Calculated properties

Calculations on Sc4ZrNi5 (P4/mmm) with HSE06 yield a mean density of states in a window of roughly ±0.2 eV centred on E_F of 0.553 states/eV per atom.
Calculations on AsGa4In3Sb6 (Cm, #8) with vdW-DF-cx yield a calculated E_LUMO − E_HOMO of 0.000 eV.
Calculations on ordered In0.5Al0.5As0.25Sb0.75(11-20) surface (P3m1, #156) (4.4 Å thick film) with HSE06 yield an ionization potential (IP) of 5.65 eV.
With mBEEF, we obtain for B2V2Zr(100) surface (I4/mmm, #139) (10.2 Å thick film) (remark: doubtful: it includes the strain energy of another functional's geometry) a surface energy of 3.06 J m⁻².